Computed values

crystal; case; method; result
Cl/Si(100)-(2×1) (1 Cl per dimer atom, then Cl → F at 1.7 nm⁻²); recoil ejection of F from the surface, 6.889 eV primary knock-on atom F, 0.44 Å deeper than the outermost atom, 1 F–Si bond to the slab, directed along the normal toward vacuum, 1.18 nm² cell, 0 K, one simulation; r2SCAN molecular dynamics; "PE gain (t = 6.74 fs) 1.64 eV; PE gain (t = 14.89 fs) 3.35 eV; PE gain (t = 25.29 fs) 4.56 eV; PE gain (t = 36.22 fs) 5.31 eV; PE gain (t = 52.19 fs) 5.77 eV; PE gain (t = 70.47 fs) 5.82 eV"
Cl-modified W(110) (4.7 Cl nm⁻² added to the bare surface); recoil ejection of WCl from the surface, kick along the outward normal to the group WCl as a whole with ligands that it shared with its neighbours, which has 10 W-W, 1 W-Cl and 2 Cl-W bonds to the surface and whose W lies 1.83 Å below the highest atom, 0.85 nm² cell at 0 K, one trajectory after a recoil of 13.84 eV; r2SCAN molecular dynamics; "PE gain (t = 158.89 fs) 10.38 eV; PE gain (t = 201.78 fs) 10.90 eV; PE gain (t = 255.19 fs) 10.79 eV"